compound & case & theory & remark & Ir–H bond length [angstrom] & shortest Ir–Ir bond length [angstrom] & longest Ir–Ir bond length [angstrom] & distance from surface Ir to the bonded Si atom of the adsorbate [angstrom] \\
\hline
adsorbate-free Ir(111) & surface Ir atom (bonded to H and 9 Ir, and to Si of the adsorbate; 0.2 Å above the adsorbate-free surface's top heavy atom; one of 3 alike) beside reacted SiH3Cl (split into ClSi (on Ir) and 3 × H (on Ir)), adsorbate coverage of 0.98 per nm² & r2SCAN+rVV10 & other products may be lower & 1.59 & 2.66 & 2.89 & 2.31 \\